Calculated properties

Formula  Space group  Functional  Result
Mn4CrO8  C2/m  r2SCAN+U  density of states effective mass for electrons 1.6 m_0; effective density of states for electrons at T = 300 K 4.9e+19 per cm³; energy of the next same-spin conduction band above the lowest conduction band 0.60 eV; hole effective mass 1.7 m_0; valence-band density-of-states effective mass 1.8 m_0; effective density of states in the valence band at 300 K 5.9e+19 per cm³
CsAgP2O6  P2_1/c  DFT (r2SCAN)  density of states effective mass for electrons 0.54 m_0; effective density of states for electrons at T = 300 K 9.9e+18 per cm³; spacing of the two lowest CBs 0.57 eV; hole effective mass 22 m_0; valence-band density-of-states effective mass 12 m_0; effective density of states in the valence band at 300 K 1.1e+21 per cm³